DFT results

Pd₄Au₃Ga (I4/mmm) by r2SCAN → interband ε2 (0.5 eV) 135, interband ε2 (0.75 eV) 79, interband ε2 (1 eV) 40, interband ε2 (1.25 eV) 35, interband ε2 (1.5 eV) 26, interband ε2 (2 eV) 18
SrCu₄Ga₆ (P6̄m2) by r2SCAN → interband ε2 (3 eV) 13, interband ε2 (5 eV) 6.3
ThNi₂P₂ (Pnma) by r2SCAN → interband ε2 (0.5 eV) 67, interband ε2 (0.75 eV) 33, interband ε2 (1 eV) 27, interband ε2 (1.25 eV) 23, interband ε2 (1.5 eV) 20, interband ε2 (2 eV) 13
CaZnIn₅ (P4/mmm) by r2SCAN → interband ε2 (3 eV) 10, interband ε2 (5 eV) 2.7
PrPtAl (Pnma) by r2SCAN → interband ε2 (3 eV) 9.1, interband ε2 (5 eV) 8.8
Ta3Mn2 (P4/mmm) by r2SCAN → interband ε2 (0.5 eV) 27, interband ε2 (0.75 eV) 25, interband ε2 (1 eV) 24, interband ε2 (1.25 eV) 29, interband ε2 (1.5 eV) 33, interband ε2 (2 eV) 31
Sr₂Mg₅Al₅ (Pmmm) by r2SCAN → interband ε2 (3 eV) 12, interband ε2 (5 eV) 2.2
Ca2MgAg3Al4 (P-4m2) by r2SCAN → interband ε2 (0.5 eV) 72, interband ε2 (0.75 eV) 29, interband ε2 (1 eV) 16, interband ε2 (1.25 eV) 14, interband ε2 (1.5 eV) 12, interband ε2 (2 eV) 8.1
Pd8AsS2 (C2/m) by r2SCAN → interband ε2 (0.5 eV) 60, interband ε2 (0.75 eV) 38, interband ε2 (1 eV) 35, interband ε2 (1.25 eV) 31, interband ε2 (1.5 eV) 24, interband ε2 (2 eV) 15
Ba₂Pt₃CuGa₄ (P4̄m2) by r2SCAN → interband ε2 (0.5 eV) 73, interband ε2 (0.75 eV) 53, interband ε2 (1 eV) 32, interband ε2 (1.25 eV) 23, interband ε2 (1.5 eV) 23, interband ε2 (2 eV) 15
Hf₂Ni₆Pt (C2/m) by r2SCAN → interband ε2 (0.5 eV) 89, interband ε2 (0.75 eV) 57, interband ε2 (1 eV) 40, interband ε2 (1.25 eV) 36, interband ε2 (1.5 eV) 32, interband ε2 (2 eV) 23
V2Mo3Ru (I41/amd) by r2SCAN → interband ε2 (0.5 eV) 120, interband ε2 (0.75 eV) 57, interband ε2 (1 eV) 36, interband ε2 (1.25 eV) 33, interband ε2 (1.5 eV) 35, interband ε2 (2 eV) 34
Ca₂Ag₃InGe₄ (P4̄m2) by r2SCAN → interband ε2 (0.5 eV) 41, interband ε2 (0.75 eV) 28, interband ε2 (1 eV) 21, interband ε2 (1.25 eV) 14, interband ε2 (1.5 eV) 15, interband ε2 (2 eV) 17
ScTiB₃ (Cmcm) by r2SCAN → interband ε2 (0.5 eV) 34, interband ε2 (0.75 eV) 24, interband ε2 (1 eV) 15, interband ε2 (1.25 eV) 12, interband ε2 (1.5 eV) 11, interband ε2 (2 eV) 15
DyRhGe (Pnma) by r2SCAN → interband ε2 (0.5 eV) 36, interband ε2 (0.75 eV) 34, interband ε2 (1 eV) 31, interband ε2 (1.25 eV) 23, interband ε2 (1.5 eV) 18, interband ε2 (2 eV) 15
ordered Sr₀.₅Ca₀.₅Pt₅ (Pmmm) by r2SCAN → interband ε2 (0.5 eV) 116, interband ε2 (0.75 eV) 56, interband ε2 (1 eV) 55, interband ε2 (1.25 eV) 38, interband ε2 (1.5 eV) 28, interband ε2 (2 eV) 21